First-principles data

At the ωB97X-D3(BJ) level, the pre-reactive complex for the protonolysis reaction WBr5 + CH3SH → W(CH3S)Br4 + HBr in the gas phase (S = 1/2) shows a W-Br bond length (bond that breaks during the reaction) of 2.46 angstrom, a Mayer bond order for the tungsten–bromine bond that undergoes cleavage in the reaction of 1.05, a H-S bond length (bond that breaks during the reaction) of 1.34 angstrom, a Mayer bond order for the hydrogen–sulfur bond that undergoes cleavage in the reaction of 0.94, a r_W–S (bond formed during the reaction) of 2.63 angstrom and a Mayer bond order (MBO) of the W–S bond created during the reaction of 0.56.